DFT results

Within r²SCAN, Ta3CrAl2C2 [P3m1] (under biaxial strain of +3% in the (0001) plane) is found to have a cell volume per atom of 14.0 Å³/atom.
C12H8AgN5Te3 [C2] was studied in rMS-RPBEl, where its computed bandgap equals 0.53 eV.
Within GGA-PBEsol, AlB4P4Sb [Imm2] is found to have a formation energy of -0.12 eV atom⁻¹.
Within SevenNet-0+D3(BJ) (machine-learned potential), Li2PtBr6 [Fm-3m] (remark: without LO-TO splitting) is found to have an ω_max(Γ) of 233 cm^-1.
C28H30O2S2 [P-1] (under 1 GPa) was studied in MS0, where its computed bandgap equals 0.71 eV.
Within rVV10, WSn2S4Se2 [P1] (P1 order) is found to have an average DOS within approximately ±0.4 eV of the Fermi level of 0.250 states/eV per atom and an energy relative to the ordered C2/m structure of -61.08 meV/atom.
HgZn3S2Se2 [Pmm2] was studied in GGA-PBEsol, where its harmonic average of the effective mass of holes over crystal directions equals 0.205 mₑ, its isotropic shear modulus μ (Hill approximation) equals 25.69 GPa, its Young's modulus (Voigt–Reuss–Hill average) equals 68.35 GPa, its ν_VRH equals 0.330 and its speed of sound (longitudinal, polycrystalline) equals 4.184 km/s.
Sc3BiS2 [Immm] was studied in PET-OMAD-S (machine-learned potential), where its lowest optical phonon frequency at Γ (imaginary shown as negative) equals 58.73 cm^-1.
Rb2SnSb2 [Ibam] was studied in GGA-PBEsol (remark: doubtful), where its static relative permittivity equals 13.6.
Cr2Ir [Cmcm] (under biaxial strain of -1.5% in the (001) plane) was studied in mBEEF (remark: doubtful: the average over energy may be far from the value at the Fermi level itself, and can even change the other way), where its average DOS within approximately ±0.2 eV of the Fermi level equals 1.152 states/eV per atom.
Mn2Co4SiGe [P4/mmm] (under biaxial strain of -2% in the (001) plane) was studied in MACE-MPA-0 (machine-learned potential), where its strain energy per atom equals 5.477 meV/atom and its half-trace of the in-plane stress tensor (compression negative) equals -3.675 GPa.
Within LDA, Ag3Au3O4 [R-3m] (ε_[0001] = +1.2%, uniaxial) is found to have an average DOS within approximately ±0.2 eV of the Fermi level of 0.739 states/eV per atom.
Within r2SCAN0, AlSiO3 [P-31m] (under biaxial strain of +1.5% in the (0001) plane, other dimensions fixed) is found to have a computed bandgap of 7.85 eV.
Within SCAN+rVV10, Cs3FeO4 [I4/mmm] is found to have a cell volume per atom of 22.1 Å³/atom.
Tl2SnF6 [Fm-3m] was studied in HSE06@PBE, where its computed minimum vertical band gap equals 5.569 eV.
Within r²SCAN, Sc4Te3Se [Cmmm] (ε_[100] = +1.2%, uniaxial) is found to have a longest Sc bond length in the first coordination shell of 3.138 Å and a mean transverse strain ε_trans of -0.415 %.
Sc2In3YP6 [P3m1] was studied in GGA-PBEsol, where its formation energy equals -0.71 eV atom⁻¹.
Pb2In2S3Po2 [P-3m1] (under biaxial strain of +1.6% in the (0001) plane) was studied in rVV10, where its average DOS within approximately ±0.2 eV of the Fermi level equals 0.166 states/eV per atom.
Within SevenNet-l3i5 (machine-learned potential), Li5AgS4 [C2/m] is found to have a lowest optical phonon frequency at Γ (imaginary shown as negative) of 71.36 cm^-1.
RaSnCl6 [R-3] was studied in r²SCAN, where its electron effective mass equals 0.70 mₑ.
Within GGA-PBEsol, NaAg2AlCl6 [R3] (remark: without LO-TO splitting) is found to have an ω_max(Γ) of 339 cm^-1.
Within r²SCAN, Bi2InS4Cl [C2/m] is found to have a bulk modulus B0 of 30 GPa.
Within r²SCAN, BeCd4Se3Te2 [Imm2] is found to have a formation energy of -0.63 eV atom⁻¹.
Ag5RhPt2 [P3m1] was studied in r2SCAN-L (remark: doubtful: it includes the strain energy of another functional's geometry), where its formation energy equals 0.06 eV atom⁻¹.